[HSE06 on r2SCAN geometries] InGaZnO4 (amorphous), Ga atom (neighbours O at 1.86, 1.88, 1.95, 2.01 and 2.02 Å; nearest metal Zn at 2.79 Å; 2.38 Å from the defect) at an O vacancy (charge +2; the missing O was bonded to 1 In, 2 Ga and 1 Zn; nearest metals In at 2.3 Å, Zn at 2.3 Å, Ga at 2.4 Å, Ga at 2.7 Å and Ga at 2.9 Å) (remark: such values missed their lab check; a learned potential made the glass; includes a lasting rearrangement of the glass): ⁷¹Ga QCC (C_Q) = 13.7 MHz, asymmetry parameter of the nuclear quadrupole interaction = 0.74